{"formula": "low-density amorphous InGaZnO4 (4.75 g/cm³)", "case": "O atom (bonded to 1 In, 1 Ga and 1 Zn; to 2 In, 1 Ga and 1 Zn without the defect; 2.85 Å from the defect) at an O vacancy (charge +2; the missing O was bonded to 1 In, 1 Ga and 2 Zn; nearest metals Zn at 2.0 Å, Ga at 2.1 Å, Zn at 2.1 Å, In at 2.9 Å and Zn at 3.1 Å)", "xc": "r2SCAN", "remark": "not checked against measurements; a learned potential made the glass; without the cell's charged background, about 0.2 eV higher per unit of positive charge; with the core hole its sign may differ", "initial-state O 1s core-level shift (CLS) from the mean O binding energy in the defect-free film [eV]": -0.29, "initial-state contribution to the O 1s binding energy shift, referenced to the same atom with no defect present [eV]": -0.19}